DFT results

Crystal & Space group & System & Theory & Remark & Result \\
\hline
cubic ZnS (F-43m) doped with Ga on 6.25% of the Zn sites (1.6×10²¹ cm⁻³) & - & periodic array of neutral dopants, at the undoped r2SCAN lattice, no spin-orbit coupling & LAK on r2SCAN geometries & not checked against measurements & doped-to-undoped conduction band velocity ratio at the filling level for one electron per dopant, corrected for supercell band folding 0.94; fraction of spectral weight remaining in the unfolded conduction band at the one-electron-per-dopant filling level 78 %; Ga-derived fraction of the conduction band (CB) at the nominal Fermi level for one electron per impurity 2.4 %; pre-doping CB weight on the replaced atom at EF for 1 e⁻ per dopant 3.0 % \\
TiBr4 adsorbed on the Al-terminated (110) face of Al3Ti after preadsorption of 7.1 CH3 species per nm² & - & 1.4 nm² cell & RPBE//rev-vdW-DF2 & the layer has a lower arrangement that the search missed; the search may have missed a lower arrangement of the layer; the layer is metastable; a rough estimate, and no saddle & energy barrier for the molecule to penetrate the adlayer, relative to the gas phase 3.58 eV \\
alpha-Al2O3 & - & Hf–H complex (Hf_Al–H_i), charge -1, spin 1/2, about C1 symmetry, nucleus: O with 3 Al at 1.81 to 1.91 Å and 1 Hf at 2.09 Å, 2.09 Å from the atom with the most spin & r2SCAN on HSE06 geometries & in a test radical the isotropic part was over 25% off the all-electron value & a_iso(¹⁷O) -4.10 MHz; ¹⁷O anisotropic HFCC A_aniso (A∥ = A_iso + 2A_aniso) -5.23 MHz \\
Co(Me-amd)2 adsorbed on Si-terminated CoSi2(111) & - & Me-amd: N,N'-dimethylacetamidinate & RPBE//rev-vdW-DF2 & the same calculation in rev-vdW-DF2 missed its lab check on binding energies & ΔG of adsorption at 200 °C and a pressure of 10 Pa, harmonic adsorbate model 0.14 eV \\
MgZnO2 & #26 & Ir atom occupying a Zn lattice site (IrZn), an ordered alloy, in the growth that favours it most, with chemical potentials relative to the elements of 0 eV for Ir and -1.86 eV for Zn & r2SCAN with HSE06 band edges & the host itself is unstable; the chemical potentials are unsure; not checked against measurements & defect formation energy at the valence band maximum (q = +2) -0.71 eV; defect formation energy at the valence band maximum (q = +1) 1.04 eV; defect formation energy at the valence band maximum (q = 0) 3.84 eV; defect formation energy at the valence band maximum (q = -1) 7.46 eV; formation energy (EF = Eg/2) 2.97 eV \\
five-coordinate site of α-AlF3(01-12) & - & ligand transfer F* + Al(C2H5)3 → C2H5* + AlF(C2H5)2, which hands C2H5 to a top Al atom (originally bonded to 5 F), 1.92 nm² cell & HSE06-D3(BJ)//r2SCAN+rVV10 & r2SCAN+rVV10 missed its lab check on barriers; a higher saddle may lie on the way; a lower path may exist & forward activation barrier starting from the adsorbed reactant 0.94 eV; transition-state energy relative to the separated reactants -1.20 eV; reverse barrier from an intermediate 0.15 eV \\
amorphous Al2O3 layer between (001)-oriented TiN electrodes & - & O vacancy (2.2 Å into the amorphous Al2O3 from the electrode's outer plane; nearest its centre are Al at 1.6 Å, Al at 1.9 Å and Al at 2.0 Å) in a stack & PBEsol on r2SCAN geometries & atoms' shifts narrowly missed their lab check; one small model of the interface; the stack has a lower, rebuilt form & defect-induced O 1s core-level binding-energy shift without final-state effects, for an individual atom 3.1 Å from the defect centre -0.03 eV; defect-induced N 1s BE shift without final-state effects (mean of 2 atoms 3.2 Å from the defect center) 0.01 eV; defect-induced Al 2p core-level binding-energy shift without final-state effects, for an individual atom 3.2 Å from the defect centre 0.03 eV; defect-induced O 1s core-level binding-energy shift without final-state effects, for an individual atom 3.3 Å from the defect centre -0.20 eV \\
the gas-phase abstraction Ta(CH3)3Cl2 + CH3 → Ta(CH3)3Cl + CH3Cl & - & - & ωB97X-D3(BJ) & - & Hirshfeld partial charge on the Ta atom of the first product 0.62 e; C-Cl distance (new bond, second product) 1.77 Å; C–Cl Mayer bond order in the second product (new bond) 0.97; partial atomic charge of carbon in the second product (Hirshfeld method) -0.08 e \\
cassiterite (SnO2) & - & F–N complex (FO–NO), charge +1, spin 1/2, about C2v symmetry, nucleus: F with 3 Sn at 2.16 to 2.24 Å, part of the defect, 2.66 Å from the atom with the most spin & DFT-HSE06 & in a test radical the isotropic part was over 25% off the all-electron value & isotropic part of the fluorine-19 hyperfine coupling -32.7 MHz; axial component b of the fluorine-19 hyperfine interaction (A∥ = a_iso + 2b) 2.97 MHz \\
solid La(C2H12B2N)3(thf) (C2H12B2N has SMILES [BH3-][N+]([BH3-])(C)C) & - & molecular crystal, space group Pca21, 8 formula units per primitive cell, hypothetical packing copied from the Nd analogue, an ordered model of a disordered crystal & rev-vdW-DF2 & this method missed its lab check on differences between like compounds; this functional's sublimation energies depend on the pseudopotentials & electronic energy change on sublimation (no vibrational terms) 143.5 kJ mol⁻¹; sublimation enthalpy at 298 K from the static energy with a −2RT correction 138.6 kJ mol⁻¹; negative of the intermolecular lattice energy 152.1 kJ mol⁻¹; energy change on relaxing an isolated molecule from its crystal geometry -8.6 kJ mol⁻¹ \\
4H-SiC & #186 & S–vacancy complex (SC–VSi), 4H polytype, charge +1, spin 3/2, on the hexagonal site of Si and the quasi-cubic site of C, about Cs symmetry, nucleus: Si with 4 C at 1.85 to 1.89 Å, 1.85 Å from the atom with the most spin, mean of 2 alike & DD-PBE0 on HSE06 geometries & a state with opposed spins is lower; the ground state is unsure & Voronoi spin population of the atom 0.013 electrons \\
interstitial Cl in amorphous Ga-Zn oxide (Ga:Zn = 1:1) & - & Fermi level at the conduction band minimum, against ½Cl2 & DFT-HSE06 & a learned potential made the glass; not checked against measurements & standard deviation of the site-dependent formation energy for the charge state q = -1 0.51 eV \\
post-reactive complex in the gas-phase abstraction reaction of CrO2Cl2 with CH3 to give CrO2Cl and CH3Cl & - & doublet & PBE0-D3(BJ)//ωB97X-D3(BJ) & not checked against measurements & 298 K enthalpy referenced to the isolated reactants -156.1 kJ mol⁻¹ \\
gas-phase reaction Mn(C5Me5)2 → Mn(C5Me5) + C5Me5 & - & - & a collision-limit estimate on ωB97M(2)//PBE0-D3(BJ) & not checked against measurements; the functionals disagree widely; far from the other functionals & maximum possible log10 k∞ at 200 °C, k∞ in s⁻¹ -26.6; maximum possible log10 k∞ at 300 °C, k∞ in s⁻¹ -18.2; maximum possible log10 k∞ at 400 °C, k∞ in s⁻¹ -12.4 \\
adsorbate-free Ru(0001) surface & - & ordered monolayer of the thiol C18H38S (R-SH → RS* + ½ H2, R = octadecyl), 5.29 molecules per nm², 1 per cell & r2SCAN+rVV10 on rev-vdW-DF2 geometries & this kind of calculation missed its lab check; such changes were mostly too negative & Φ_coated − Φ_uncoated -2.46 eV \\
bare TiC(100) surface & - & ordered monolayer of the phosphonic acid C4H11O3P (R-PO(OH)2 → RPO3H* + ½ H2, R = butyl), 4.29 molecules per nm², 2 per cell & rev-vdW-DF2 & - & tail gauche bond count 0 per cell; mean count of surface attachment bonds 2 per molecule; average length of the bonds between the molecule's oxygen and surface titanium 2.06 Å \\
an O vacancy with added H near the interface of amorphous Al2O3 on bixbyite In2O3(001) & - & 0.0 Å into the amorphous Al2O3 from interface 2 & DFT-r2SCAN & one site in one model; includes a wider rearrangement of the stack; a lower structure may be missing; the passivant doesn't stay bonded at the defect; its depth differs with its charge; not checked against measurements & binding energy (positive if bound) relative to interstitial H 4.9 Å into the amorphous Al2O3 (Fermi level at the CBM of bixbyite In2O3) 0.31 eV \\
amorphous In-Ga-O with In:Ga = 2:1 & - & O atom (bonded to 3 In and 1 Ga; 2.90 Å from the defect) at an O vacancy holding one H (charge -1; as H on metal; the missing O was bonded to 2 In and 2 Ga; nearest metals In at 1.9 Å, Ga at 2.1 Å, In at 2.2 Å, Ga at 2.3 Å and Ga at 3.4 Å) & DFT-r2SCAN & not checked against measurements; a learned potential made the glass; it may ionize in a larger cell; metals trap two of the electrons, and in HSE06 such forms are almost never as stable as charge +1; includes a lasting rearrangement of the glass; without the cell's charged background, about 0.2 eV higher per unit of positive charge; with the core hole its sign may differ & initial-state O 1s core-level binding energy shift relative to the O average in the defect-free film 0.14 eV; initial-state O 1s core-level binding energy shift relative to the same atom in the defect-free structure 0.07 eV \\
Pt atom adsorbed on the surface of a freestanding 1T-HfSe2 monolayer & - & - & r2SCAN+rVV10 & such values missed their lab check & trap level Et − Ev (1-/0) 1.00 eV; trap depth Ec − Et (1-/0) -0.05 eV; charge-state transition energy E(0/-1) on the absolute vacuum scale -4.90 eV \\
fluorinated (-111) surface of monoclinic HfO2 with 18.3 F atoms per nm² & - & surface F atom (bonded to Hf, and to Zr of the adsorbate; 0.6 Å below the adsorbate-free surface's top heavy atom) beside intact adsorbed ZrCl4, coverage 0.76 per nm² & PBEsol ΔSCF on r2SCAN+rVV10 geometries & its lab check passed, but had no case like this; the surface is metastable, as it has a lower form; partly dissociated, with a bond stretched by over 18% & F 1s core-level binding energy (CLBE, from the surface's pre-adsorption vacuum level, aligned to one measured peak) 691.28 eV \\
the gas-phase reaction MoO2Br2 + Si(OH)3(Si(OH)3) → MoO2(Si(OH)3)Br + SiBr(OH)3 & - & second reactant: a molecular model of an oxygen vacancy, which is an Si-Si bond; surface modeled: silica & ωB97M-V//ωB97X-D3(BJ) (ωB97X-V for some structures) & another of the model's groups binds in the highest saddle, which may lie too low & Eckart tunneling coefficient of the highest-lying transition state at 100 °C 1; Eckart tunneling coefficient of the highest-lying transition state at 200 °C 1; Eckart tunneling coefficient of the highest-lying transition state at 300 °C 1; Eckart tunneling coefficient of the highest-lying transition state at 400 °C 1 \\
tetragonal (P42/nmc) ZrO2 with Y on 12.5% of the cation sites and W on 6.25% of the cation sites & - & stress-free, one quasi-random Zr26Y4W2O64 cell & HSE06 on r2SCAN+rVV10 geometries & not checked against measurements; the tetragonal cell is distorted, and is tetragonal only on average & E_HOMO − E_HOMO(polar Pca2_1 phase), anion-aligned -0.14 eV; CBM relative to the polar Pca21 phase's CBM, anion-aligned 0.49 eV \\
IrO2 & P42/mnm & Rh on O's site, rich limits set by the pure elements or spontaneous vacancies, ignoring other compounds & DFT-r2SCAN & not checked against measurements & defect formation energy of dissolved Rh, Ir-rich chemical potentials, bulk Rh reference 4.96 eV; defect formation energy of dissolved Rh, O-rich chemical potentials, bulk Rh reference 6.39 eV \\
amorphous In-Ga-O with In:Ga = 1:2 & - & In atom (with a share of the trapped electrons; neighbours O at 2.10, 2.10 and 2.17 Å; nearest metal Ga at 2.50 Å; 4.76 Å from the defect) at interstitial H (charge -1; as a hydroxyl; nearest metals Ga at 2.3 Å, Ga at 2.4 Å, Ga at 2.6 Å, Ga at 3.0 Å and In at 3.3 Å) & r2SCAN ΔSCF & not checked against measurements; a learned potential made the glass; metals trap two of the electrons, and in HSE06 such forms are almost never as stable as charge +1; without the cell's charged background, about 0.2 eV higher per unit of positive charge & ΔBE(In 3d) relative to the In mean in the defect-free film -0.13 eV \\
amorphous In-Zn-O with In:Zn = 2:1 & - & O atom (neighbours In at 2.09 Å (which has 6 O), In at 2.12 Å (6 O), In at 2.12 Å (6 O)), defect-free, quenched sample 7, 1 eV broadening, energy scale calibrated to ZnO's measured peak & LAK with a full core hole on r2SCAN geometries & not checked against measurements; a learned potential made the glass & σ_peak (O K-edge absorption, 1st of 2 peaks) 1.12 Mb; X-ray absorption cross-section σ at the 2nd of 2 O K-edge peaks 0.77 Mb \\
HfZrO4 & #7 & Al atom occupying a Hf lattice site (AlHf), net spin 2 μB at charge +1 and 1 μB at charge 0 & DD-r2SCAN + one-dimensional multiphonon theory with HSE06 coupling & the same atoms are lower as another defect; the host also self-traps holes; from an extrapolated curve; such values missed their lab check badly, and real capture can be far faster & σp(T = 300 K) for direct multiphonon capture of a hole at a defect of charge 0 3.9e-15 cm² \\
HfN & #225 & Fe diffusion by exchange with a vacancy, on N's site, paired with a vacancy of N, rich limits set by the pure elements or spontaneous vacancies, ignoring other compounds & DFT-r2SCAN & this method missed its lab check; diffusion in real samples may be far faster & diffusion activation energy at the equilibrium vacancy concentration under Hf-rich conditions 2.70 eV; diffusion activation energy at the equilibrium vacancy concentration under N-rich conditions 3.59 eV \\
AlN & #186 & interstitial N at the core of the pure screw threading dislocation with b = [0001], Burgers vector [0001], line along [0001], lowest core structure found, one defect per 10.0 Å of line & DFT-r2SCAN & - & distance of the lowest-energy site from the dislocation core centre, charge state -1 1.0 Å; percentage excess in Voronoi volume, in the pristine core, at its preferred site in charge state -1 11.5 % \\
defect complex of an oxygen vacancy and an added hydrogen atom near the a-ZrO2/a-Al2O3 heterointerface & - & 5.2 Å into the amorphous Al2O3 from interface 1 & HISS & one site in one model; a metastable level in HSE06; includes a wider rearrangement of the stack; the same calculation in HSE06 missed its lab check & +1/0 CTL referenced to the VBM of amorphous ZrO2 5.31 eV \\
TaN & #187 & P bound to the Ta vacancy & PBEsol on rescaled r2SCAN geometries & not checked against measurements; the small cell strains the interstitial, raising its energy & base-10 logarithm of the number of vacancies per host atom needed to bind half of the phosphorus atoms at 100 °C -83.6; base-10 logarithm of the number of vacancies per host atom needed to bind half of the phosphorus atoms at 400 °C -46.7; base-10 logarithm of the number of vacancies per host atom needed to bind half of the phosphorus atoms at 800 °C -29.7 \\
SF6 adsorbed on hydroxylated wurtzite ZnO(0001), with 5.6 bridging OH per nm² & - & coverage 0.92 per nm², intact & r2SCAN+rVV10 & the slab has an unscreened polarization field & total Bader charge summed over the adsorbate atoms, net of nuclear charge -0.05 e; vacuum level shift upon adsorption 0.02 eV \\
hydroxylated bixbyite In2O3(111) surface with 3.4 bridging OH groups per nm² & - & C atom (in C2H3O2; bonded to 2 O and C) of the adsorbed product of the step OH* + AcOH → OAc* + H2O, coverage 0.56 per nm² & r2SCAN on r2SCAN+rVV10 geometries & the product may have lower forms; less sure, as electrons probably drifted into a level that the hole pulls down & atoms-in-molecules (AIM) charge on C with the core vacancy present and its charge counted 0.48 e; screening electrons gained by the adsorbate with the core hole (Bader count, which overstates charge transfer) 0.28 \\